Computed values

Calculations on CH3CH2CH2* → CH3CHCH2* + H* on Pt(111) with optB88-vdW//rev-vdW-DF2 (remark: not checked against measurements) yield a reaction energy with each species adsorbed separately of -0.26 eV.

Calculations on a surface Ta atom (bonded to H and 3 N, and to C and Si of the adsorbate; 0.1 Å above the adsorbate-free surface's top heavy atom) beside reacted SiMe3(NMe2) (split into C4H12NSi (on Ta), CH2 (on Ta) and H (on Ta)) on bare θ-TaN(0001), ending in Ta (surface concentration Γ = 1.12 nm⁻²) with PBEsol ΔSCF on r²SCAN+rVV10 geometries (remark: its lab check passed, but had no case like this; the surface is metastable, as it has a lower form; other products may be lower) yield a Ta 4f7/2 binding energy shift relative to the substrate peak of -0.68 eV.

Calculations on CH3CH(CH3)OH on Ir(111) at an initial Cp coverage of 1.9 nm⁻² (simulation cell of 1.61 nm² in the surface plane) with optB88-vdW//rev-vdW-DF2 (remark: the same calculation in rev-vdW-DF2 missed its lab check on clean surfaces; the layer has a lower arrangement that the search missed) yield an E_ads (negative if bound) of -0.77 eV.

Calculations on Ir self-diffusion along the coincidence interface of Ir(111) with Ta-terminated WC-type TaN(0001) (matched at 16:13 surface cells, rotated by 13.9°, TaN strained by 2.7% and 2.7%) with DFT-PBEsol (remark: the same calculation in r2SCAN missed its lab check; an idealized interface) yield a Q along [-101] (formation + migration) of 3.31 eV, a Q along [1-21] (formation + migration) of 3.31 eV and an activation energy in the easiest direction minus the bulk value of -1.39 eV.

Calculations on the gas-phase oxygen transfer Pt(PF3)3 + N2O → PtO(PF3)3 + N2 with ωB97M-V//ωB97X-D3(BJ) (remark: this method missed its lab check on activation energies; strong spin-orbit coupling is left out; a far lower saddle may exist) yield a relative enthalpy of the triplet transition state for step 1 of 2 at 298 K (separated reactants = 0) of 279.3 kJ mol⁻¹.

Calculations on acac_ad + CH3OH_ad → Hacac_ad + CH3O_ad on the (100) surface of Rh (Hacac: acetylacetone (enol), acac: acetylacetonate) with RPBE//rev-vdW-DF2 (remark: close to its periodic image, so may depend on the cell's size; a lower minimum lies just before the saddle) yield an Ea relative to separately adsorbed reactants of 0.51 eV.

Calculations on an ordered monolayer of the carboxylic acid C13H26O2 (R-COOH → RCOO* + H*, R = dodecyl, H* on a surface anion) on pristine MgO(100) (grafting density 3.79 molecules/nm², 1 per simulation cell) with r²SCAN+rVV10 on rev-vdW-DF2 geometries (remark: this kind of calculation missed its lab check; such changes were mostly too negative) yield a work function shift ΔΦ on coating (vacuum-level step, excluding band bending) of 0.94 eV.

With DFT-HSE06, we obtain for a N-for-O substitution next to a N-for-O substitution (N_{O}–N_{O}) in rutile germanium(IV) oxide (charge +1, spin 1/2, about C1 symmetry, nucleus: O with 3 Ge at 1.85 to 1.93 Å, 2.43 Å from the atom with the most spin) (remark: this charge is never the stable one) a ¹⁷O principal hyperfine coupling constant (smallest in magnitude) of -4.97 MHz, an intermediate-magnitude principal value of the ¹⁷O hyperfine tensor of -5.27 MHz, a ¹⁷O HFC principal value Aii (greatest in magnitude) of -18.3 MHz and an A_iso^core(¹⁷O) of 3.02 MHz.

Calculations on the O interstitial (O_{i}) in zirconium disilicide (Cmcm, orthorhombic) (most favorable position, O surrounded by 1 Si and 1 Zr atoms, with respect to O in gaseous O2) with RPBE on rescaled r²SCAN geometries (remark: not checked against measurements) yield a solution energy E_sol excluding zero-point energy of -0.88 eV and a solution energy E_sol with r²SCAN ZPE of -0.84 eV.

Calculations on the H interstitial next to a vanadium-for-Si substitution in 4H-carborundum (4H polytype, charge -2, spin 1, on the quasi-cubic site of Si, about Cs symmetry, nucleus: Si with 4 C at 1.83 to 1.93 Å and 1 H at 1.87 Å, 2.94 Å from the atom with the most spin, mean of 2 alike) with DFT-HSE06 (remark: the isotropic part lacks core polarization) yield a Fermi-contact hyperfine coupling a for silicon-29 of -17.5 MHz and an anisotropic ²⁹Si hyperfine constant b (A∥ = a + 2b) of -0.76 MHz.

Calculations on the reaction Ru(CH3)Cp(CO)2* → Ru(cyclo[CCHCHCHCH])(CH3)(CO)2* + H* on Ru(0001) precovered with 10.1 O per nm² (simulation cell of 1.59 nm² in the surface plane) with harmonic transition-state theory on r²SCAN+rVV10//rev-vdW-DF2 (remark: the same calculation in rev-vdW-DF2 missed its lab check on clean surfaces' barriers; may be too fast, as any rise to the separated fragments isn't counted) yield a 200 °C forward rate constant, log10(k/s⁻¹) of -1.0, a 300 °C forward rate constant, log10(k/s⁻¹) of 1.9 and a 400 °C forward rate constant, log10(k/s⁻¹) of 3.9.

Calculations on a Zn atom (bonded to 4 O; 2.70 Å from the defect) at interstitial H (charge -1; as H on metal; nearest metals Zn at 1.6 Å, Zn at 1.6 Å, Zn at 2.6 Å, Zn at 2.7 Å and Zn at 2.9 Å) in amorphous In-Zn-O with In:Zn = 1:5 with LAK on r²SCAN geometries (remark: such values missed their lab check; a learned potential made the glass; the structure isn't a minimum in HSE06; usually not the lowest form at this charge; includes a lasting rearrangement of the glass) yield a zinc-67 quadrupolar coupling C_Q of 10.8 MHz.

With r²SCAN molecular dynamics, we obtain for one impact of a neutral 50 eV Ar atom on chlorinated monoclinic-phase HfO2(-111), 2.3 nm⁻² terminal Cl plus 6.9 nm⁻² bridging Cl (incident along the normal, aimed at a point 0.1 Å from the highest Hf atom, on a line that passes 0.10 Å from Hf at the top and 1.27 Å from O 1.5 Å below the top, slab at 0 K, depths below the host's highest atom, negative above it) (remark: one trajectory, not a mean) a slab kinetic energy at 109.3 fs of 11.24 eV and a slab kinetic energy at 442.9 fs of 8.43 eV.

Calculations on the band of the symmetric C-H stretch of CH3 bonded to N (one mode per cell) at the reacting site after the step SiMe3(NMe2) → SiMe3* + NMe2* on pristine (0001) face of beta-Si3N4 (lateral cell size 1.5 nm²) with rev-vdW-DF2 (remark: such values missed their lab check in r2SCAN+rVV10; the product may have lower forms) yield a ν̃_harm of 2894 cm^-1.

With DFT-HSE06, we obtain for H interstitial near the SiO2–Si(001) interface (0.5 Å on the Si side of interface 1, coordinated by 1 O at charge +1 and by 1 Si at charge -1) (remark: one site in one model; its depth differs with its charge) a net spin polarization N↑ − N↓ in charge state -1 of 0.00 μ_B, a shortest bond length of the H atom, to Si, charge state -1 of 1.683 Å and an IAO charge of the H atom, charge state -1 of -0.29 e.

Calculations on Ti on Hf's site next to a vacancy of Hf in HfSiO4 (I41/amd) (in its lowest form at each charge) with DFT-HSE06 (remark: not checked against measurements) yield a P_min (q = 0), lowest principal value of the elastic dipole tensor Pij (P > 0 for expansion) of -10.0 eV, an intermediate principal elastic dipole component, charge 0 (sign convention: positive = expansive) of -2.3 eV and a highest principal component of the elastic dipole tensor, P_max (charge state 0, positive for expansion of the host) of 1.9 eV.

With DFT-HSE06, we obtain for the Si interstitial (Si_{i}) in InAlP2 (indium aluminum phosphide) (P-4m2, tetragonal) (remark: a lower state may be missing; a charge may not be stable; this method missed its lab check) a lowest stable defect charge state of -2 e.

Calculations on the band of the Si-O stretch of O bonded to Si and Y (the higher in wavenumber of 2 such; one mode per cell) at the reacting site after the step Y-O-H* + HfCl4 → Y-O-HfCl3* + HCl (earlier: YCp3 binds at O-H and loses Cp as CpH, then H2O replaces the grafted group's Cp with OH, releasing CpH (twice)) on α-cristobalite SiO2(101) with 4.9 single silanols per nm² (1.6 nm² cell) with r²SCAN+rVV10 (remark: not checked against measurements; one OH had gained or lost an atom beforehand, which the equation doesn't show; the product may have lower forms) yield an infrared band strength per cell for out-of-plane polarisation of 360 km/mol.

Calculations on an ordered monolayer of the sulfonic acid C4H10O3S (R-SO3H → RSO3* + ½ H2, R = butyl) on pristine (111) facet of Ag (grafting density 3.97 molecules/nm², 2 per simulation cell) with optB88-vdW on rev-vdW-DF2 geometries (remark: not checked against measurements; noisy by about 0.05 eV) yield a work function Φ of the uncoated substrate of 4.81 eV.

With transition-state theory on PBEsol with r²SCAN+rVV10's prefactor, we obtain for a single Co adatom on monolayer h-BN under 3% of biaxial tension (remark: the same calculation in r2SCAN+rVV10 missed its lab check on barriers; a closer site of lower spin may have been missed) a per-path rate constant for hopping in the lowest-barrier direction at 25 °C of 3.3e+07 s⁻¹, a per-path rate constant for hopping in the lowest-barrier direction at 100 °C of 3.3e+08 s⁻¹, a per-path rate constant for hopping in the lowest-barrier direction at 250 °C of 4.7e+09 s⁻¹ and a per-path rate constant for hopping in the lowest-barrier direction at 400 °C of 2e+10 s⁻¹.

Calculations on a neutral In atom on Si's site in P-capped Si(001)-2×1, clean (periodic cell with a 2.36 nm² cross section) with RPBE//r²SCAN+rVV10 (remark: r2SCAN+rVV10 missed its lab check; includes a rearrangement of the surface) yield a layer-9-to-layer-3 segregation energy at an under-row site, negative for favourable segregation of 0.27 eV.

With r²SCAN+rVV10, we obtain for the reaction O-In(NMe2)2* + H2O → O-In(NMe2)(OH)* + HNMe2 (co-reactant's ligand exchange; following O-H* + In(NMe2)3 → O-In(NMe2)2* + HNMe2; the grafted In is bonded to one O and two OH of the surface) on hydroxylated β-Ga2O3(010), with 5.8 terminal OH and 5.8 bridging OH per nm² (1.37 nm² cell) (remark: not checked against measurements) a binding energy before reaction (negative if bound) of -0.84 eV, a ΔE_rxn from the separated reactants to the separated products, at the most favourable site found of -0.70 eV and a product-complex energy relative to the separated reactants (products adsorbed, not yet desorbed) of -1.25 eV.

Calculations on a shorted capacitor of polar (Pca21) Hf0.5Zr0.5O2 (001) between ZrN(001) electrodes (8 cation planes thick, ordered alloy, rock-salt ZrN strained to fit the film, abrupt single-domain model, polarization counted from cubic fluorite, at the interface that the polarization points away from) with r²SCAN+rVV10 (remark: not checked against measurements; the film reconstructed here) yield an areal density of contacts between hafnium in the film and nitrogen in the electrode of 1.9 per nm², a minimum distance between Hf in the film and N in the electrode of 2.67 Å, a mean separation of film Hf and electrode N atoms in contact across the interface of 2.67 Å, a number of film–electrode Zr–Zr contacts per unit area of 11.4 per nm², a shortest Zr(film)–Zr(electrode) distance of 3.35 Å and a ⟨d⟩ of Zr(film)–Zr(electrode) contacts of 3.54 Å.

Calculations on HBr adsorbed on bare ZrN(100) (coverage 0.73 per nm², reacted: split into Br (on Zr) and H (on Zr), 1 Br-H bond opened) with rev-vdW-DF2 (remark: the same calculation in r2SCAN+rVV10 missed its lab check; the program warned about an electronic state) yield a reactive chemisorption energy, gas-phase reference (negative = exothermic) of -2.47 eV.

With DFT-HSE06, we obtain for a Cl-for-O substitution next to a Ca-for-Al substitution (Cl_{O}–Ca_{Al}) in sapphire (aluminum(III) oxide) (charge +2, spin 1, about C1 symmetry, nucleus: Al with 6 O at 1.78 to 2.24 Å, 2.24 Å from the atom with the most spin) a quadrupole coupling constant CQ(²⁷Al) of -7.74 MHz, an asymmetry of the EFG tensor of 0.72, an atomic spin population (Voronoi partitioning) of -0.006 electrons, an integrated s spin density inside the atomic PAW sphere of -0.002 electrons, a Np↑ − Np↓ in the atom's PAW sphere of -0.004 electrons and a Nd↑ − Nd↓ in the atom's PAW sphere of -0.001 electrons.

With HSE06-D3(BJ) on r²SCAN+rVV10 geometries, we obtain for one S atom on free-standing monolayer h-BN with a 21.8° tilt boundary of pentagons and heptagons, with B-B bonds (the relaxed defect's two sides differ, and one is called the upper) (remark: barely checked against measurements; a lower site may be missing) a binding energy Eb at the lowest-energy site (with respect to the isolated atom, positive for binding) of 3.49 eV and a ΔE vs a pristine-sheet adatom (deepest site) of -2.71 eV.

Calculations on an ordered monolayer of the thiol C11H22S (R-SH → RS* + H*, R = undec-10-enyl, H* on a surface anion) on bare monoclinic ZrO2(-111) (2.25 molecules per nm², 1 per cell) with BEEF-vdW on rev-vdW-DF2 geometries (remark: this kind of calculation missed its lab check; such changes were mostly too negative) yield a work function shift ΔΦ on coating (vacuum-level step, excluding band bending) of -0.60 eV.

With r²SCAN with a full core hole, we obtain for an O atom (neighbours Zn at 1.90 Å (which has 4 O), Zn at 1.92 Å (4 O), Zn at 2.01 Å (4 O), Zn at 2.06 Å (5 O)) in amorphous In-Zn oxide (In:Zn = 1:3) (defect-free, quenched sample 5, 1 eV broadening, energy scale calibrated to ZnO's measured peak) (remark: not checked against measurements; a learned potential made the glass) an absolute height of the 1st of 3 peaks in the oxygen K-edge absorption spectrum of 1.27 Mb, a cross section at the 2nd of 3 maxima in the O K-edge NEXAFS of 0.59 Mb and a maximum cross-section of the 3rd of 3 peaks in the O K-edge absorption spectrum of 0.49 Mb.

With LAK on r²SCAN geometries, we obtain for an O atom (bonded to 1 Ga and 2 Zn; 1.52 Å from the defect) at interstitial H (charge +1; as a hydroxyl; nearest metals Ga at 2.2 Å, Ga at 2.4 Å, Zn at 2.5 Å, Zn at 2.7 Å and Zn at 2.9 Å) in amorphous Ga-Zn-O with Ga:Zn = 1:2 (remark: such values missed their lab check; a learned potential made the glass) a ¹⁷O QCC (C_Q) of -3.65 MHz.

Calculations on the reaction SiH3N(CH3)2* → N(CH3)2* + SiH3* on Si-terminated Mo3Si(110) precovered with 3.7 N(CH3)2 per nm² (simulation cell of 1.35 nm² in the surface plane) with rev-vdW-DF2 (remark: the layer rearranges into a higher form than its reference, and a lower one may exist; the search may have missed a lower arrangement of the layer) yield a nitrogen-silicon distance in the activated complex (bond being broken) of 2.75 Å, an imaginary frequency of the transition state (magnitude, rigid slab) of 75 cm^-1, a net Bader charge of the adsorbate at the transition state of -1.05 e and a zero-point energy contribution to the forward activation barrier of -0.02 eV.

With LAK ΔSCF on r²SCAN geometries, we obtain for the O atom (of those within 4 Å) whose 1s level changes most at an O vacancy (charge +2) in a-In–Ga–Zn–O with cation ratio In:Ga:Zn = 5:1:6 (remark: not checked against measurements; a learned potential made the glass; some sites aren't minima in HSE06; some sites include a lasting rearrangement of the glass) a site-to-site variation (1σ) in the O 1s core-level shift across 28 sites of 0.46 eV.

With DFT-r2SCAN, we obtain for the bound N–vacancy pair, with the vacancy on the Si site, in tungsten silicide (I4/mmm, tetragonal) (N coordination: 1 Si + 4 W) (remark: rough, from a coarse k-mesh) a defect relaxation volume of -0.8 Å³.